At the RPBE//rev-vdW-DF2 level, Ru(cymene)(chd) adsorbed on Ru(0001) precovered with 5.7 CO per nm² (1.59 nm² cell, chd: 1,3-cyclohexadiene, cymene: p-cymene) (remark: the same calculation in rev-vdW-DF2 missed its lab check on clean surfaces) shows an adsorption energy ΔE_ads (exothermic negative) of 1.80 eV and a ΔE_ads relative to the clean surface (positive = weaker adsorption) of 0.76 eV.

According to r2SCAN+rVV10//rev-vdW-DF2, MoF6 adsorbed on Mo(110) precovered with 14.3 Al per nm² (1.12 nm² cell) (remark: the same calculation in rev-vdW-DF2 missed its lab check on clean surfaces; an adsorbed state may be short-lived) has an adsorption energy ΔE_ads (exothermic negative) of -4.69 eV and a ΔE_ads relative to the clean surface (positive = weaker adsorption) of -1.32 eV.

At the RPBE//rev-vdW-DF2 level, Cu(dmap)2 adsorbed on Al-terminated θ-CuAl2(001) precovered with 5.5 C2H5 per nm² (1.83 nm² cell, dmap: 1-dimethylamino-2-propoxide) (remark: the same calculation in rev-vdW-DF2 missed its lab check on clean surfaces; the surface itself rearranges; the layer rearranges into a higher form than its reference, and a lower one may exist; an adsorbed state may be short-lived; it may split as it lands) shows an adsorption energy ΔE_ads (exothermic negative) of 3.01 eV.

According to rev-vdW-DF2//r2SCAN+rVV10, Ru(EtCp)2 adsorbed on amorphous HfO2 with 6.7 F per nm² (molecularly adsorbed at 0.84 per nm²) (remark: not checked against measurements; one small patch, and a learned potential made the glass; the surface is metastable, as it has a lower form) has an adsorbate binding energy Eb (more negative = stronger binding) of -1.11 eV.

At the rev-vdW-DF2 level, Rh(acac)3 adsorbed on Rh(211) precovered with 11.2 B per nm² (1.78 nm² cell, acac: acetylacetonate) (remark: this method missed its lab check on clean surfaces; the surface itself rearranges) shows an adsorption energy ΔE_ads (exothermic negative) of -2.64 eV.

At the optB88-vdW//rev-vdW-DF2 level, Al(CH3)3 adsorbed on Al-terminated RuAl(100) precovered with 1.9 chd per nm² (1.61 nm² cell, chd: 1,3-cyclohexadiene) (remark: the same calculation in rev-vdW-DF2 missed its lab check on clean surfaces) shows an adsorption energy ΔE_ads (exothermic negative) of -1.56 eV.